Calculations on an interstitial H2 molecule in amorphous In-Ga-Zn oxide (In:Ga:Zn = 4:1:1) (mean over sites beside voids) with HSE06 + transition-state theory with r2SCAN prefactors (remark: a learned potential made the glass; not checked against measurements) yield a lg of the lowest-barrier H2 hop rate in s⁻¹ at 100 °C and charge 0 of -1.0, a lg of the lowest-barrier H2 hop rate in s⁻¹ at 250 °C and charge 0 of 2.8 and a lg of the lowest-barrier H2 hop rate in s⁻¹ at 400 °C and charge 0 of 4.9.
Calculations on a Cl atom (bonded to Ti of the surface) of reacted TiCl4 (split into Cl3Ti (on Si and Ti) and Cl (on Ti)) on pristine (001) facet of C54-type TiSi2 (adsorbed at a surface density of 0.64 × 10¹⁴ per cm²) with RPBE ΔSCF on r2SCAN+rVV10 geometries (remark: its lab check passed, but had no case like this; the thin slab distorts; the surface is metastable, as it has a lower form; other products may be lower) yield a Cl 2p3/2 core-level binding energy relative to E_F (calibrated against one experimental peak) of 198.09 eV.
With rev-vdW-DF2, we obtain for solid Al(C7H9O2)3 (C7H9O2 has SMILES CC(=O)C1=C([O-])CCC1) (molecular crystal, space group P21/c, 4 formula units per primitive cell) (remark: this method missed its lab check on differences between like compounds; this functional's sublimation energies depend on the pseudopotentials) a static energy of sublimation ΔE_sub, phonons and molecular vibrations excluded of 188.7 kJ mol⁻¹, a ΔH_sub(298 K) estimated as ΔE_static − 2RT of 183.7 kJ mol⁻¹, an energy required to separate the crystal into isolated molecules frozen at their crystal geometry of 195.3 kJ mol⁻¹ and a conformational energy change from the in-crystal to the relaxed gas-phase geometry of -6.6 kJ mol⁻¹.
Calculations on the reaction NbI5(g) + Si2Cl6(g) + 11/2 H2(g) → NbSi2(s) + 6 HCl(g) + 5 HI(g) with rev-vdW-DF2 (remark: this method missed its lab check, putting depositions too far uphill) yield an electronic energy of reaction of 6.00 eV, a Δ_rG at 200 °C, p_i = 1 bar for every gas of 3.30 eV, a Δ_rG at 300 °C, p_i = 1 bar for every gas of 2.78 eV and a Δ_rG at 400 °C, p_i = 1 bar for every gas of 2.26 eV.
With transition-state theory on optB88-vdW//r2SCAN+rVV10, we obtain for the reaction MoO2Cl2 → MoO2Cl* + Cl* at a full inhibitor layer of acetylacetone (enol) (bound by Hacac + OH* → C5H7O2* + H2O; 3.3 per nm²), less one molecule per cell, on amorphous HfO2 with 6.7 OH per nm² (1.19 nm² cell, gas at 10 Pa) (remark: not checked against measurements; from a constrained structure, not a true saddle; one patch of a glass that a learned potential made; the product can fall back, so it assumes a further step that takes 1 s; the top may be a constrained point on the way into the layer; with estimated vibrations) a log10 of the net turnover frequency in s⁻¹ at 250 °C, neglecting competing reactions of -3.0, a log10 of the net turnover frequency in s⁻¹ at 400 °C, neglecting competing reactions of -5.3 and a log10 of the net turnover frequency in s⁻¹ at 550 °C, neglecting competing reactions of -6.9.
Calculations on the gas-phase reaction S(OH) → S + OH with ωB97M-V//PBE0-D3(BJ) (remark: not checked against measurements) yield a bond dissociation enthalpy (BDE) at 298 K of 328.9 kJ mol⁻¹, a reaction Gibbs energy, Δ_rG, at T = 298 K and p = 1 bar of 296 kJ mol⁻¹, a reaction Gibbs energy, Δ_rG, at T = 500 K and p = 1 bar of 272 kJ mol⁻¹ and a reaction Gibbs energy, Δ_rG, at T = 700 K and p = 1 bar of 248 kJ mol⁻¹.
With PBEsol on r2SCAN+rVV10 geometries, we obtain for Sc_Al–O_N pair at the 180° (10-10) domain wall in wurtzite AlN (IDB* zigzag wall, q = +1, defect sites (0.333, 0.667, 0) and (0.333, 0.667, -0.5) in the paraelectric reference cell, 93 Å² of wall per defect, wall kept planar as it moves) (remark: not checked against measurements) a DW migration barrier, defect-free, same wall area of 2.868 eV.
Calculations on the etch step CH3F(g) → CH3 (on 1 O) + F (on 2 In) (CH3F breaking its C-F bond) on bare bixbyite In2O3(111) (1.78 nm² cell) with RPBE//r2SCAN+rVV10 (remark: not checked against measurements) yield an E(TS) − E(adsorbed reactants) of 1.69 eV, a transition-state energy relative to the separated reactants of 1.52 eV and an energy barrier for the reverse reaction of 2.85 eV.
With optB88-vdW//rev-vdW-DF2, we obtain for the surface reaction NH* + O* → OH* + N* on the Ru(0001) surface (remark: the same calculation in rev-vdW-DF2 missed its lab check) an E_TS − E_IS, with the reactants adsorbed separately as the initial state of 1.75 eV.
Calculations on monoclinic (P21/c) ZrO2 with In on 6.25% of the cation sites and compensating vacancies on 1.56% of the O sites (clamped to the polar phase's (001) plane at 0% biaxial strain, in its own lowest orientation, one quasi-random Zr30In2O63 cell) with GGA-PBEsol (remark: not checked against measurements) yield a mean strain-clamped static permittivity, electronic plus ionic of 20.3, a static permittivity normal to the film at fixed strain, with its long axis along the film's normal and its twofold axis in the film's plane of 16.9, an orientationally averaged ε_∞ of 5.27, a lowest principal low-frequency permittivity at constant strain, electronic plus ionic of 16.7, an intermediate principal clamped static permittivity ε^S of 21.8 and a largest principal low-frequency dielectric constant, clamped (fixed strain) of 22.5.
Calculations on an In atom (neighbours O at 2.05, 2.13, 2.16, 2.17 and 2.31 Å; nearest metal Ga at 3.10 Å; 2.26 Å from the defect) at an O vacancy (charge +2; the missing O was bonded to 2 In and 2 Ga; nearest metals In at 2.3 Å, Ga at 2.5 Å, In at 2.6 Å, Ga at 3.0 Å and Ga at 3.3 Å) in a-InGaZnO4 at a low density of 5.53 g/cm³ with LAK on r2SCAN geometries (remark: such values missed their lab check, which had only other elements; a learned potential made the glass) yield a C_Q(¹¹⁵In) of 264 MHz and a quadrupole asymmetry parameter η of 0.31.
Calculations on fcc-Rh(111)/rs-TiN(111)/fcc-Rh(111) with an Ti-terminated, 7-atomic-layer TiN film (stack listed bottom to top, 9:7:9 surface unit cells, maximum strain 1.2%, twist between close-packed rows of successive crystals 19° then 19°, leads twinned) with RPBE (remark: the same calculation in r2SCAN missed its lab check; an idealized interface) yield an adhesion strength as work of adhesion, TiN to overlying Rh of 4.67 J/m^2.
With transition-state theory on HSE06-D3(BJ)//r2SCAN+rVV10, we obtain for the reaction O-H* + Ta(NtBu)(NMe2)3 → O-Ta(NHtBu)(NMe2)3* (Ta(NtBu)(NMe2)3 = (tert-butylimido)tris(dimethylamido)tantalum) at a full inhibitor layer of (dimethylamino)trimethylsilane (bound by SiMe3(NMe2) + H* → SiC3H9* + C2H7N; 0.7 per nm²) on methylated a-SiO2 representing SiOCH, with surface densities of 2.8 nm⁻² for Si-CH3 and 1.4 nm⁻² for OH (surface cell area 1.45 nm², p = 10 Pa) (remark: not checked against measurements; one patch of a glass that a learned potential made; the slab may have a lower form; with estimated vibrations) a log10 k_fwd (k_fwd in s⁻¹, adsorbed reactant) at 250 °C of 2.6.
With harmonic transition-state theory on rev-vdW-DF2, we obtain for the reaction Pt(MeCp)* → Pt(cyclo[C(CH2)CHCHCHCH])* + H* on Si-terminated PtSi(011) (axes b < a < c) (remark: this method missed its lab check on barriers) a log10(k_1/s⁻¹), forward step, T = 200 °C of 7.5, a log10(k_1/s⁻¹), forward step, T = 300 °C of 8.3, a log10(k_1/s⁻¹), forward step, T = 400 °C of 8.9 and a log10 of the reverse rate coefficient in s⁻¹ per surface site at 300 °C, for unit coverages of the reacting species of 0.7.
Calculations on In on Ge's site in alpha-quartz GeO2 in P3121 (in the growth that favours it most, with chemical potentials relative to the elements of -3.2 eV for In and -3.08 eV for Ge) with r2SCAN with HSE06 band edges (remark: not converged with the cell's size; an unsure finite-size correction; not checked against measurements) yield a formation energy at the VBM for charge state +3 of -0.98 eV.
Calculations on aqueous complex formation ([Co(H2O)6]^2+ + C3H5O3^- = [Co(C3H5O3)(H2O)5]^+ + H2O) (ligand, in any protonation state: L-lactate) with ωB97M-V/SMD//B3LYP-D4 with 12 explicit outer waters (remark: this method missed its lab check; the method's mean absolute error on like measurements is 1.8 log units) yield a base-10 logarithm of the binding constant K at 25 °C of 4.2 and a standard Gibbs free energy of reaction at 25 °C of -24.1 kJ mol⁻¹.